DFT results

Formula  Method  Remark  ΔE$_{ads}$ from the free atom (negative = exothermic) [eV]
a single In adatom on Pt(111)  r2SCAN+rVV10  this method missed its lab check on metal adatoms; the program warned about an electronic state  -4.174
isolated W adatom on Cu(111) with 25% Mo in the top layer  RPBE  the same calculation in r2SCAN+rVV10 missed its lab check on metal adatoms; a lower site may have been missed; the adatom is metastable, as it's lower once it enters or rearranges the surface; the adatom is partly embedded, or the surface buckles under it; the added element's arrangement is assumed  -4.813